## TaRuRh2 (space group P4/mmm, #123), neutral H_i defect, simulation box of 32 atoms
r2SCAN results
largest shift of a host atom: 0.021 Å

## Y6ZnSe5 (space group C2/m, #12), neutral Zn_i defect, simulation box of 36 atoms
r2SCAN results
largest shift of a host atom: 0.371 Å

## In2Ga2S3Te (space group Pm), neutral In interstitial, 32-atom cell
r2SCAN results
largest shift of a host atom: 2.725 Å

## K2PbSSe (space group P-1, #2), neutral V_Se defect, simulation box of 30 atoms
HSE06 results
largest shift of a host atom: 0.327 Å

## γ-CaSO4 (space group P6_422, #181), neutral S_i defect, simulation box of 54 atoms
HSE06 results
largest shift of a host atom: 1.213 Å

## Sn2Ge2Si3 (space group Cm, #8), neutral V_Sn defect (next to 3 Si and 1 Sn), simulation box of 42 atoms
r2SCAN results
largest shift of a host atom: 2.549 Å

## CaRh6As4 (space group P-6m2), neutral H interstitial, 33-atom cell
r2SCAN results
largest shift of a host atom: 0.218 Å

## ZnSnSi2O7 (space group C2/c, #15), neutral Sn_i defect, simulation box of 44 atoms
r2SCAN results
largest shift of a host atom: 2.171 Å

## Ti6ZnSn (space group Pm-3), neutral H interstitial, 32-atom cell
r2SCAN results
largest shift of a host atom: 0.062 Å

## Rb2KCu3As2 (space group R-3m), neutral K interstitial, 32-atom cell
r2SCAN results
largest shift of a host atom: 1.481 Å

## orthorhombic Cd2SnO4, neutral Cd_i defect, simulation box of 28 atoms
r2SCAN results
largest shift of a host atom: 0.336 Å

## NaSrVF6 (space group P312, #149), neutral Na_i defect, simulation box of 27 atoms
r2SCAN results
largest shift of a host atom: 0.264 Å

## Sr2BiNbO6 (space group R3, #146), neutral O_i defect, simulation box of 30 atoms
r2SCAN results
largest shift of a host atom: 1.240 Å

## La2Pt4GeSi3 (space group P-4m2, #115), neutral N_i defect, simulation box of 30 atoms
r2SCAN results
largest shift of a host atom: 0.645 Å

## Sc7Ga3N2 (space group Cmmm, #65), neutral Ga_i defect, simulation box of 24 atoms
r2SCAN results
largest shift of a host atom: 0.538 Å

## CsRbHgF6 (space group P3m1), neutral Cs interstitial, 27-atom cell
r2SCAN results
largest shift of a host atom: 0.714 Å

## Cd6HgSe7 (space group R3m, #160), neutral Li_i defect, simulation box of 42 atoms
r2SCAN results
largest shift of a host atom: 0.136 Å

## Ag14GaGe (space group Amm2, #38), neutral Ga_i defect, simulation box of 32 atoms
r2SCAN results
largest shift of a host atom: 1.495 Å

## Mg11YCu (space group C2/m, #12), neutral Cu_Mg defect (next to 1 Cu, 12 Mg and 1 Y), simulation box of 52 atoms
r2SCAN results
remark: doubtful: a reported test of magnetic order or of stability may not show what is said of it
largest shift of a host atom: 0.864 Å

## SrBi2SnO6 (space group R3), neutral O interstitial, 30-atom cell
r2SCAN results
largest shift of a host atom: 0.846 Å

## SrCuNiF6 (space group C2, #5), neutral Cu_i defect, simulation box of 27 atoms
r2SCAN results
remark: doubtful: the result may have an error that comes from the set-up or the analysis
largest shift of a host atom: 2.026 Å

## SnGe7SeTe7 (space group P1, #1), neutral V_Te defect (site 2 of 7), simulation box of 32 atoms
PBEsol results
largest shift of a host atom: 3.180 Å

## Mg3Zn8Ga (space group Cm), neutral B interstitial, 36-atom cell
PBEsol results
largest shift of a host atom: 0.626 Å

## Ti8C4N3O (space group R-3m, #166), neutral O_i defect, simulation box of 32 atoms
r2SCAN results
largest shift of a host atom: 0.187 Å

## RbTaSBr4 (space group C2, #5), neutral O_i defect, simulation box of 28 atoms
r²SCAN+D3(BJ) results
largest shift of a host atom: 1.123 Å

## Mg4Ag3 (space group R-3, #148), neutral V_Ag defect, simulation box of 28 atoms
r2SCAN results
largest shift of a host atom: 0.200 Å

## RhIn2 (space group I4/mcm, #140), neutral B_i defect, simulation box of 24 atoms
r2SCAN results
largest shift of a host atom: 0.740 Å

## GaAlPSb (space group P-4m2, #115), neutral Ga_i defect, simulation box of 32 atoms
r2SCAN results
largest shift of a host atom: 0.203 Å

## Sc5SbTe4 (space group I4/m, #87), neutral C_i defect, simulation box of 30 atoms
r2SCAN results
largest shift of a host atom: 0.569 Å

## CsAlTe3 (space group P21/c), neutral Te interstitial, 40-atom cell
PBEsol results
largest shift of a host atom: 0.762 Å

## Ge2Si2C (space group Cm), neutral Ge vacancy (next to 1 C), 50-atom cell
r2SCAN results
largest shift of a host atom: 0.559 Å

## InAl5As5Sb (space group Pm, #6), neutral Sb_i defect, simulation box of 24 atoms
r2SCAN results
largest shift of a host atom: 1.435 Å